Calculated properties

According to r²SCAN, Ba2EuReO6 (I4/m, #87) has a density of states at the Fermi level of 0.48 per eV per atom.
At the r²SCAN level, TaCo4Pd (F-43m, #216) shows a volume per atom of 12.5 Å³/atom.
At the r2SCAN+rVV10 level, Rb2ZnU2S6 (C2/m, #12) shows a magnitude of the U spin magnetic moment with spin-orbit coupling of 1.77 Bohr magnetons and a total spin magnetic moment with spin-orbit coupling of 3.77 μB per formula unit.
According to r2SCAN+rVV10, Cs2KEuCl6 (Fm-3m, #225) has an electron DOS mass mde of 4.5 m0, a Nc at 300 K of 2.4e+20 cm⁻³, an energy offset of the next same-spin conduction band of 4.91 eV, a ΔE from CBM to opposite-spin CBM of 3.97 eV, a hole effective mass of 6.2 m0 and a hole density-of-states effective mass of 4.3 m0.
At the r2SCAN shifted to the HSE06 gap level, Ag5In2F12 (C2/m, #12) shows a refractive index nb at 589 nm of 1.46, a n (λ = 589 nm, E at 26° to c) of 1.79 and a principal refractive index at 589 nm (28° from a) of 4.80.
At the r2SCAN+U level, CaLa2CoO6 (P21/c, #14) shows a Co–O nearest-neighbor distance of 1.88 Å, a Ca–O nearest-neighbor distance of 2.24 Å and a La–O nearest-neighbor distance of 2.42 Å.
At the r2SCAN+rVV10 level, (SeCl3)(AsF6) (P21/c, #14) shows a formation energy relative to the convex hull of 0.0 meV per atom, a cohesion energy of 3.05 eV atom⁻¹ and a calculated density of 3.12 g/cm^3.
At the r2SCAN+rVV10 level, As2Se3 (P-31c) shows a ⟨V_Bader⟩(As) of 17.4 Å^3 and a ⟨V_Bader⟩(Se) of 28.8 Å^3.
At the r²SCAN level, Co2NiGe (P4/mmm) shows a minimum Co–Co interatomic distance of 2.46 Å and a Ni–Ge nearest-neighbor distance of 2.46 Å.
At the r²SCAN level, Y6Mg23Se (Fm-3m) shows an Y–Se nearest-neighbor distance of 2.88 Å and a minimum Mg–Mg interatomic distance of 2.91 Å.
According to r²SCAN, SrO2 (strontium peroxide) (C2/c, #15) has a second-order elastic constant C44 of 44.0 GPa, a second-order elastic constant C55 of 29.7 GPa, a second-order elastic constant C66 of 20.3 GPa, a second-order elastic constant C15 of -10.5 GPa, a second-order elastic constant C25 of -16.6 GPa and a second-order elastic constant C35 of -2.6 GPa.
At the r²SCAN level, NpOs2Si2 (I4/mmm, #139) shows an unscreened free-electron (Drude) plasma energy of 3.79 eV, a lowest bulk plasmon energy of 18.29 eV, a solar absorptance of an opaque sample of 49 %, a luminous transmittance of a 10 nm thick film of 32 % and an average imaginary part of the interband relative permittivity (800–2500 nm) of 29.
According to r²SCAN, V12AuSi3 (Pmmm) has a total magnetic moment per atom of 0.00 μB/atom.
According to r2SCAN+U, LaCeBr5 (P21/m, #11) has an electron DOS mass mde of 11 m0, a Nc at 300 K of 9.4e+20 cm⁻³, an energy offset of the next same-spin conduction band of 0.00 eV, a ΔE from CBM to opposite-spin CBM of 0.08 eV, a hole effective mass of 4.2 m0 and a hole density-of-states effective mass of 3.0 m0.
At the r2SCAN+rVV10 level, CeU2Se6 (C2/m, #12) shows a volume per atom of 31.1 Å³/atom.
At the r2SCAN+rVV10 shifted to the HSE06 gap level, Li2Hf(OH)6 (R-3) shows an absorption threshold for vertical transitions at α = 1 μm⁻¹ of 7.29 eV, a computed onset–gap separation (E_onset − E_gap) of 0.01 eV, an absorption threshold for vertical transitions at α = 10 μm⁻¹ of 7.83 eV, a linear absorption coefficient (direct transitions, 589 nm) of 0.00 per μm and an ideal solar conversion efficiency of a 0.5 micron thick PV cell without phonon-assisted absorption of 0.0 %.
According to r²SCAN, La2Pd3Cu (Pmm2, #25) has a volume per atom of 22.1 Å³/atom.
At the r2SCAN shifted to the HSE06 gap level, RuP3O9 (P-1) shows a computed onset–gap separation (E_onset − E_gap) of 0.26 eV, an absorption threshold for vertical transitions at α = 10 μm⁻¹ of 3.80 eV, a linear absorption coefficient (direct transitions, 589 nm) of 0.00 per μm and an ideal solar conversion efficiency of a 0.5 micron thick PV cell without phonon-assisted absorption of 3.9 %.
According to r2SCAN+U+rVV10, TlFe2AuBr8 (P-1, #2) has an effective mass of electrons of 21.00 m0.
According to r²SCAN, Sr4RhO6 (R-3c, #167) has a total magnetic moment per atom of 0.09 μB/atom.
According to r2SCAN+rVV10, BaAgAuGeS4 (C2, #5) has a second-order elastic constant C11 of 86.7 GPa, a second-order elastic constant C12 of 29.4 GPa, a second-order elastic constant C13 of 37.6 GPa, a second-order elastic constant C22 of 53.7 GPa, a second-order elastic constant C23 of 28.0 GPa and a second-order elastic constant C33 of 73.2 GPa.
At the r2SCAN+SOC level, C12H11N3OS (P-1, #2) shows a hole-band spin splitting of 0.00 meV, a spin-splitting parameter α of the valence band of 0.00 eV Å, a spin-orbit-induced spin splitting in the conduction band of 0.00 meV and a spin-splitting strength α in the conduction band of 0.00 eV Å.
According to r²SCAN, LaIr2Sn2 (I4/mmm, #139) has a real part of the dielectric function at 633 nm of 5.4 and an imaginary permittivity ε″ at 633 nm of 14.
At the HSE06 level, Li2S5O16 (C2/c, #15) shows a computed E_gap of 6.92 eV.